Simulation summary

Calculations on TiO2:Be,Ta (rutile, 1 Be_Ti + 2 Ta_Ti in 16 f.u.) (space group Cm, lowest-energy configuration sampled, fully relaxed at zero pressure) with DD-PBE0 on r2SCAN+rVV10 geometries (remark: not checked against measurements; the rutile cell is partly reconstructed; the rutile cell can't hold a distortion that may lower it) yield a calculated bandgap energy of 3.3 eV. With HSE06 on r2SCAN+rVV10 geometries, we obtain for oxygen-deficient antipolar Pbca HfO2 with cation fractions of 6.25% Al and 3.12% Si compensated by vacancies at 1.56% of the oxygen positions (0 GPa, Hf29Al2SiO63 quasirandom supercell, single configuration) (remark: not checked against measurements) a calculated bandgap energy (counting any defect levels) of 5.7 eV.